PBEsol + transition-state theory with r2SCAN vibrations predicts that the Ti adatom on Al-terminated Cmmm Al2Ti(001) (no reconstruction, termination of lowest surface energy, lattice parameters a < b) (remark: the same calculation in r2SCAN missed its lab check on pure metals' adatoms; its lowest form is Ti on Al's site plus Al adatom; this ideal face wouldn't be stable in equilibrium) has a lg D_defect (D in cm²/s, 300 °C, along [100]) of -11.3, a log10 of the surface diffusion coefficient for mass transport times layer thickness, δD_s in cm³/s, at 100 °C along [100] for the stoichiometric crystal of -38.1, a log10 of the surface diffusion coefficient for mass transport times layer thickness, δD_s in cm³/s, at 300 °C along [100] for the stoichiometric crystal of -28.0 and a log10 of the surface diffusion coefficient for mass transport times layer thickness, δD_s in cm³/s, at 400 °C along [100] for the stoichiometric crystal of -25.2. r2SCAN + transition-state theory with r2SCAN vibrations predicts that the Al vacancy on Al/Ni-terminated D513 Ni2Al3(01-11) (ideal cut, lowest-energy termination) (remark: this method missed its lab check on pure metals' adatoms; its lowest form is Ni vacancy plus Ni on Al's site; a lower form of the defect may exist; this ideal face wouldn't be stable in equilibrium) has a decimal logarithm of the defect diffusivity in cm²/s for surface migration across [100] at 300 °C of -14.9, a common logarithm of the surface mass-transport product δD (cm³/s) across [100] in stoichiometric material at 100 °C of -50.2, a common logarithm of the surface mass-transport product δD (cm³/s) across [100] in stoichiometric material at 300 °C of -35.6 and a common logarithm of the surface mass-transport product δD (cm³/s) across [100] in stoichiometric material at 400 °C of -31.6. RPBE + transition-state theory with r2SCAN vibrations gives a lutetium vacancy in Al2 Lu1 in Fd-3m (remark: the same calculation in r2SCAN missed its lab check on diffusion in compounds) a log10 of the defect diffusion coefficient in cm²/s at 300 °C of -9.4. PBEsol + transition-state theory with r2SCAN vibrations predicts that a silicon vacancy in calcium disilicide in R-3m (remark: the same calculation in r2SCAN missed its lab check on diffusion in compounds) has a log10 of the defect diffusivity in the basal plane in cm²/s at 300 °C of -3.0. RPBE + transition-state theory with r2SCAN vibrations predicts that a native silicon interstitial in rhodium silicide in Pnma (remark: the same calculation in r2SCAN missed its lab check on diffusion in compounds) has a base-10 logarithm of the c-axis defect diffusivity in cm²/s at 300 °C of -5.5. r2SCAN + transition-state theory with r2SCAN vibrations predicts that an adsorbed Lu atom on Lu-terminated LuSi(010) (CrB structure) (lowest-energy termination, no surface reconstruction) (remark: this method missed its lab check on pure metals' adatoms; uses lower magnetic states in which it wasn't relaxed; this ideal face wouldn't be stable in equilibrium) has a decimal logarithm of the defect diffusivity in cm²/s for surface migration across [001] at 300 °C of -11.1, a common logarithm of the surface mass-transport product δD (cm³/s) across [001] in stoichiometric material at 100 °C of -55.1, a common logarithm of the surface mass-transport product δD (cm³/s) across [001] in stoichiometric material at 300 °C of -39.0 and a common logarithm of the surface mass-transport product δD (cm³/s) across [001] in stoichiometric material at 400 °C of -34.5. r2SCAN + transition-state theory with r2SCAN vibrations gives the Ni vacancy on Ni/Si-terminated δ-Ni2Si(001) (ideal cut, lowest-energy termination) (remark: this method missed its lab check on pure metals' adatoms; a lower path may exist; a lower form of the defect may exist; this ideal face wouldn't be stable in equilibrium) a decimal logarithm of the defect diffusivity in cm²/s for surface migration across [010] at 300 °C of -14.9, a common logarithm of the surface mass-transport product δD (cm³/s) across [010] in stoichiometric material at 100 °C of -37.8, a common logarithm of the surface mass-transport product δD (cm³/s) across [010] in stoichiometric material at 300 °C of -27.4 and a common logarithm of the surface mass-transport product δD (cm³/s) across [010] in stoichiometric material at 400 °C of -24.5. RPBE + transition-state theory with r2SCAN vibrations gives a native silicon interstitial in nickel monosilicide in Pnma (remark: the same calculation in r2SCAN missed its lab check on diffusion in compounds; its lowest form is Si on Ni's site plus Ni interstitial) a log10 of the defect diffusion coefficient along the a axis in cm²/s at 300 °C of -14.7. PBEsol + transition-state theory with r2SCAN vibrations gives Si–vacancy pair on the Rh sublattice in Rh2 Si1 in Pnma (remark: the same calculation in r2SCAN missed its lab check on diffusion in compounds) a base-10 logarithm of the c-axis defect diffusivity in cm²/s at 300 °C of -12.2. r2SCAN + transition-state theory with r2SCAN vibrations gives V_Al-V_Ir divacancy in Al3 Ir1 in P6_3/mmc (remark: this method missed its lab check on diffusion in compounds; a lower path may exist; the crystal distorts easily, so it may depend on the cell) a log10 of the defect diffusivity in the basal plane in cm²/s at 300 °C of -30.3. r2SCAN + transition-state theory with r2SCAN vibrations predicts that the Si-site vacancy at the Si/Zr-terminated surface of the CrB-type ZrSi(111) slab (lowest-energy termination, no surface reconstruction) (remark: this method missed its lab check on pure metals' adatoms; uses lower magnetic states in which it wasn't relaxed) has a decimal logarithm of the defect diffusivity in cm²/s for surface migration across [1-10] at 300 °C of -30.3, a common logarithm of the surface mass-transport product δD (cm³/s) across [1-10] in stoichiometric material at 100 °C of -83.0, a common logarithm of the surface mass-transport product δD (cm³/s) across [1-10] in stoichiometric material at 300 °C of -56.9 and a common logarithm of the surface mass-transport product δD (cm³/s) across [1-10] in stoichiometric material at 400 °C of -49.7. RPBE + transition-state theory with r2SCAN vibrations predicts that a missing silicon atom on the C40 NbSi2(11-20) surface terminated by a mixed niobium–silicon layer (lowest-energy termination, no surface reconstruction) (remark: the same calculation in r2SCAN missed its lab check on pure metals' adatoms; its lowest form is Si vacancy plus Si on Nb's site plus Nb on Si's site; a lower path may exist; this ideal face wouldn't be stable in equilibrium) has a decimal logarithm of the defect diffusivity in cm²/s for surface migration across [001] at 300 °C of -13.5, a common logarithm of the surface mass-transport product δD (cm³/s) across [001] in stoichiometric material at 100 °C of -43.2, a common logarithm of the surface mass-transport product δD (cm³/s) across [001] in stoichiometric material at 300 °C of -31.1 and a common logarithm of the surface mass-transport product δD (cm³/s) across [001] in stoichiometric material at 400 °C of -27.8. r2SCAN + transition-state theory with r2SCAN vibrations gives the Cu vacancy on Al-terminated θ-CuAl2(211) (lowest-energy termination, no surface reconstruction) (remark: this method missed its lab check on pure metals' adatoms; its lowest form is Al vacancy plus Al on Cu's site; a lower path may exist; this ideal face wouldn't be stable in equilibrium) a lg D_defect (D in cm²/s, 300 °C, along [-111]) of -17.2, a log10 of the surface diffusion coefficient for mass transport times layer thickness, δD_s in cm³/s, at 100 °C along [-111] for the stoichiometric crystal of -39.4, a log10 of the surface diffusion coefficient for mass transport times layer thickness, δD_s in cm³/s, at 300 °C along [-111] for the stoichiometric crystal of -28.6 and a log10 of the surface diffusion coefficient for mass transport times layer thickness, δD_s in cm³/s, at 400 °C along [-111] for the stoichiometric crystal of -25.7. r2SCAN + transition-state theory with r2SCAN vibrations predicts that Hf–vacancy pair on the Si sublattice in hafnium disilicide in Cmcm (remark: this method missed its lab check on diffusion in compounds) has a log10 of the defect diffusion coefficient along the b axis in cm²/s at 300 °C of -21.5. RPBE + transition-state theory with r2SCAN vibrations gives Si on Ca's site paired with one Ca vacancy in CaSi in Cmcm (remark: the same calculation in r2SCAN missed its lab check on diffusion in compounds; a lower path may exist) a base-10 logarithm of the c-axis defect diffusivity in cm²/s at 300 °C of -9.4. r2SCAN + transition-state theory with r2SCAN vibrations gives a native aluminum interstitial in Al3 Os2 in I4/mmm (remark: this method missed its lab check on diffusion in compounds; a lower path may exist; uses lower magnetic states in which it wasn't relaxed) a base-10 logarithm of the c-axis defect diffusivity in cm²/s at 300 °C of -20.2. PBEsol + transition-state theory with r2SCAN vibrations gives the Al vacancy in the terminating Al layer of C2/m CuAl(110) (cut: ideal, termination: lowest energy, cell angle β: 125°) (remark: the same calculation in r2SCAN missed its lab check on pure metals' adatoms; a lower form of the defect may exist; this ideal face wouldn't be stable in equilibrium; the path runs obliquely to this direction) a lg D_defect (D in cm²/s, 300 °C, along [1-10]) of -7.3, a log10 of the surface diffusion coefficient for mass transport times layer thickness, δD_s in cm³/s, at 100 °C along [1-10] for the stoichiometric crystal of -21.5, a log10 of the surface diffusion coefficient for mass transport times layer thickness, δD_s in cm³/s, at 300 °C along [1-10] for the stoichiometric crystal of -17.2 and a log10 of the surface diffusion coefficient for mass transport times layer thickness, δD_s in cm³/s, at 400 °C along [1-10] for the stoichiometric crystal of -16.1. RPBE + transition-state theory with r2SCAN vibrations predicts that the Al adatom on Al/Pt-terminated fluorite PtAl2(110) (unreconstructed surface) (remark: the same calculation in r2SCAN missed its lab check on pure metals' adatoms; this ideal face wouldn't be stable in equilibrium) has a decimal logarithm of the defect diffusivity in cm²/s for surface migration across [-110] at 300 °C of -13.6. PBEsol + transition-state theory with r2SCAN vibrations gives a native aluminum interstitial in ruthenium aluminide in Pm-3m (remark: the same calculation in r2SCAN missed its lab check on diffusion in compounds; its lowest form is Al on Ru's site plus Ru interstitial; a lower path may exist; uses lower magnetic states in which it wasn't relaxed) a log10 of the defect diffusion coefficient in cm²/s at 300 °C of -4.9. RPBE + transition-state theory with r2SCAN vibrations gives interstitial Ta in TaSi2 in P6222 (remark: the same calculation in r2SCAN missed its lab check on diffusion in compounds; a lower path may exist) a base-10 logarithm of the c-axis defect diffusivity in cm²/s at 300 °C of -8.2. PBEsol + transition-state theory with r2SCAN vibrations gives an adsorbed Si atom on Si-terminated PdSi(100) (MnP structure) (unreconstructed surface) (remark: the same calculation in r2SCAN missed its lab check on pure metals' adatoms; a lower path may exist; another, rearranged cut of this plane is lower; this ideal face wouldn't be stable in equilibrium) a lg D_defect (D in cm²/s, 300 °C, along [010]) of -5.5. RPBE + transition-state theory with r2SCAN vibrations predicts that Si–vacancy pair on the Ta sublattice in ditantalum silicide in I4/mcm (remark: the same calculation in r2SCAN missed its lab check on diffusion in compounds; a lower path may exist) has a log10 of the defect diffusivity in the basal plane in cm²/s at 300 °C of -32.6. RPBE + transition-state theory with r2SCAN vibrations predicts that a vacancy on the Al sublattice at the Ca-terminated (311) facet of Al2Ca (C15) (lowest-energy termination, no surface reconstruction) (remark: the same calculation in r2SCAN missed its lab check on pure metals' adatoms; this ideal face wouldn't be stable in equilibrium) has a lg D_defect (D in cm²/s, 300 °C, along [0-11]) of -9.3, a log10 of the surface diffusion coefficient for mass transport times layer thickness, δD_s in cm³/s, at 100 °C along [0-11] for the stoichiometric crystal of -24.2, a log10 of the surface diffusion coefficient for mass transport times layer thickness, δD_s in cm³/s, at 300 °C along [0-11] for the stoichiometric crystal of -18.8 and a log10 of the surface diffusion coefficient for mass transport times layer thickness, δD_s in cm³/s, at 400 °C along [0-11] for the stoichiometric crystal of -17.3. r2SCAN + transition-state theory with r2SCAN vibrations gives a native nickel interstitial in trinickel silicide in Pm-3m (remark: this method missed its lab check on diffusion in compounds; uses lower magnetic states in which it wasn't relaxed) a log10 of the defect diffusion coefficient in cm²/s at 300 °C of -4.8.